Calculated properties

We ran ωB97M-V//ωB97X-D3(BJ) on the gas-phase ion-pair formation e⁻ + HO2 → O2⁺ + H⁻ + e⁻ (parent molecule: hydroperoxyl radical) (remark: not checked against measurements) and found that its thermochemical threshold at 0 K is 13.52 eV.
When the O⁻ + TeOF2⁺ ion-pair channel of gas-phase TeO2F2 under electron impact is calculated with PBE0-D3(BJ)//ωB97X-D3(BJ) (remark: not checked against measurements), the thermochemical threshold at 0 K is 11.33 eV.
When the H⁻ + SbBr2⁺ ion-pair channel of gas-phase SbHBr2 under electron impact is calculated with ωB97M-V//ωB97X-D3(BJ) (remark: not checked against measurements), the thermochemical threshold at 0 K is 9.93 eV.
When the gas-phase dissociative electron attachment e⁻ + NiCl2(OMe2) → NiCl(OMe2) + Cl⁻ is calculated with ωB97M-V//ωB97X-D3(BJ) (remark: not checked against measurements), the thermochemical threshold at 0 K is -0.23 eV.
When the gas-phase dissociative electron attachment e⁻ + InMePh → InPh⁻ + CH3 is calculated with PBE0-D3(BJ)//ωB97X-D3(BJ) (remark: not checked against measurements), the thermochemical threshold at 0 K is 0.59 eV.
We ran CCSD(T)//ωB97X-D3(BJ) on the gas-phase dissociative ionization e⁻ + Sn(O)Me → SnMe + O⁺ + 2 e⁻ (remark: not checked against measurements) and found that its thermochemical threshold at 0 K is 17.16 eV.
We ran r2SCAN-D4//ωB97X-D3(BJ) on the gas-phase dissociative ionization e⁻ + MnMe(CO)4 → MnMe(CO)3 + CO⁺ + 2 e⁻ (remark: not checked against measurements; a ground state's spin is unsure) and found that its thermochemical threshold at 0 K is 15.42 eV.
We ran PBE0-D3(BJ)//ωB97X-D3(BJ) on the gas-phase dissociative electron attachment e⁻ + WCp2H2 → WCpH2 + Cp⁻ (remark: not checked against measurements; a ground state's spin is unsure) and found that its thermochemical threshold at 0 K is 3.70 eV.
When the O-loss channel forming SbOCl⁻ in DEA to gaseous SbO2Cl is calculated with CCSD(T)//ωB97X-D3(BJ) (remark: not checked against measurements), the thermochemical threshold at 0 K is 0.43 eV.
We ran r2SCAN-D4//ωB97X-D3(BJ) on the gas-phase dissociative ionization e⁻ + Hf(SH) → Hf + SH⁺ + 2 e⁻ (remark: not checked against measurements; an atom's spin-orbit lowering may be too small; the neutral has a lower form) and found that its thermochemical threshold at 0 K is 14.20 eV.
We ran B2GP-PLYP-D3(BJ)//ωB97X-D3(BJ) on the O-loss channel forming BCl⁻ in DEA to gaseous BOCl (remark: not checked against measurements) and found that its thermochemical threshold at 0 K is 8.34 eV.
When the Br-loss channel forming TiClBr⁻ in DEA to gaseous TiClBr2 is calculated with CCSD(T)//ωB97X-D3(BJ) (remark: not checked against measurements; a ground state's spin is unsure), the thermochemical threshold at 0 K is 2.62 eV.
When the O⁻ + MnF⁺ ion-pair channel of gas-phase MnOF under electron impact is calculated with B2GP-PLYP-D3(BJ)//ωB97X-D3(BJ) (remark: not checked against measurements), the thermochemical threshold at 0 K is 10.40 eV.
We ran r2SCAN-D4//ωB97X-D3(BJ) on the H-loss channel forming SiH3⁻ in DEA to gaseous SiH4 (remark: not checked against measurements) and found that its thermochemical threshold at 0 K is 2.44 eV.
We ran r2SCAN-D4//ωB97X-D3(BJ) on electron ionization of gaseous Ni(CO)2(N2) with neutral loss of Ni(CO)2 to leave N2⁺ and 2 free electrons (remark: not checked against measurements) and found that its thermochemical threshold at 0 K is 16.44 eV.
When dissociative electron capture by VO(NH2) in the gas phase giving VO + NH2⁻ is calculated with CCSD(T)//ωB97X-D3(BJ) (remark: not checked against measurements; some of this molecule's thresholds have a large triples correction), the thermochemical threshold at 0 K is 2.68 eV.
We ran ωB97M-V//ωB97X-D3(BJ) on the dissociative attachment process e + CFI3 → I⁻ + CFI2 in the gas phase (remark: not checked against measurements) and found that its thermochemical threshold at 0 K is -1.15 eV.
We ran B2GP-PLYP-D3(BJ)//ωB97X-D3(BJ) on the gas-phase ion-pair formation e⁻ + SiCl3(NEtMe) → SiCl3⁻ + NEtMe⁺ (rearranged) + e⁻ (remark: not checked against measurements) and found that its thermochemical threshold at 0 K is 6.48 eV.
When the electron-induced ion-pair dissociation of gaseous RhCl(CO)2 into CO⁺ and RhCl(CO)⁻ is calculated with B2GP-PLYP-D3(BJ)//ωB97X-D3(BJ) (remark: not checked against measurements), the thermochemical threshold at 0 K is 13.06 eV.
We ran B2GP-PLYP-D3(BJ)//ωB97X-D3(BJ) on the gas-phase ion-pair formation e⁻ + SiCl4(PMe3) → SiCl3(PMe3)⁺ + Cl⁻ + e⁻ (remark: not checked against measurements) and found that its thermochemical threshold at 0 K is 5.37 eV.
We ran PBE0-D3(BJ)//ωB97X-D3(BJ) on the gas-phase electron-impact dissociative ionization SbOF2 + e⁻ → O⁺ + SbF2 + 2e⁻ (remark: not checked against measurements) and found that its thermochemical threshold at 0 K is 16.97 eV.
We ran r2SCAN-D4//ωB97X-D3(BJ) on the dissociative attachment process e + GeH(OH)3 → H⁻ + Ge(OH)3 in the gas phase (remark: not checked against measurements) and found that its thermochemical threshold at 0 K is 2.65 eV.
When the gas-phase ion-pair formation e⁻ + AlMe2(vinyl) → AlMe(vinyl)⁺ + CH3⁻ + e⁻ is calculated with ωB97M-V//ωB97X-D3(BJ) (remark: not checked against measurements), the thermochemical threshold at 0 K is 9.66 eV.
When the gas-phase dissociative ionization e⁻ + SnCl3(NEt2) → SnCl2(NEt2) + Cl⁺ + 2 e⁻ is calculated with B2GP-PLYP-D3(BJ)//ωB97X-D3(BJ) (remark: not checked against measurements), the thermochemical threshold at 0 K is 16.14 eV.